DFT results

Task: estimate the r2SCAN+rVV10 result for an m-ZrO$_2$ (001) slab in vacuum (P21/c, 6 cation layers) (p(2×1), clean surfaces, 2 Sm on Zr sites plus 1 O vacancy per 54 Å², dopants one cation layer below the surface) (remark: not checked against measurements; includes a lasting rearrangement of the host).
Answer: mean effective coordination number of Sm 6.2, mean bond length of Sm 2.352 Å, mean Bader charge of Sm 2.17 e, shortest distance from Sm to Sm 4.76 Å, shortest distance from Sm to O vacancy 2.03 Å and mean change in the bond vectors far from the dopants 0.02 Å